Calculated properties

Task: estimate the DFT-HSE06 result for amorphous quaternary In-Hf-Zn-O oxide, In:Hf:Zn = 3:1:2 by atom count (remark: a learned potential made the glass; not checked against measurements).
Answer: atomic contribution of In to the conduction-band edge state 31 %, atomic contribution of Hf to the conduction-band edge state 2 %, atomic contribution of Zn to the conduction-band edge state 13 % and atomic contribution of O to the conduction-band edge state 53 %

Q: What does ωB97M-V/C-PCM//B3LYP-D4 give for aqueous Si–O hydrolysis (cluster: Si(OH)F2-OSi(OH)3, model for: SiO2, reagent: H2O, assisting species: H3PO4) (3 additional explicit water molecules, 1 M etchant, associative mechanism) (remark: this method missed its lab check)?
A: The ΔG_TS4 relative to the sum of the isolated reactants (Si-O scission, T = 25 °C) is 67.3 kJ/mol and the ΔGPC relative to isolated reactants (T = 25 °C) is 18.7 kJ/mol.

Q: What does DFT-r2SCAN give for a self-supporting film (orientation (110), thickness 0.9 nm) of W (tungsten) (Im-3m, No. 229) (4 monolayers)?
A: The relaxed interlayer distance between layers 1 and 2 from the top is 2.165 angstrom, the relaxed interlayer distance between layers 2 and 3 from the top is 2.262 angstrom and the relaxed interlayer distance between layers 3 and 4 from the top is 2.165 angstrom.

Task: estimate the r²SCAN+rVV10 result for the etch step *RuCl + *Cl → RuCl2(g) (the Ru is an adatom, and takes Cl from the terrace) on Ru(0001) at a terrace loading of 4.0 Cl/nm² (surface unit cell of 1.01 nm²) (remark: not checked against measurements; the open-shell product is less sure).
Answer: ΔE_rxn including desorption of the products 4.82 eV and ΔE_des of the volatile product from its most stable adsorbed configuration located 5.02 eV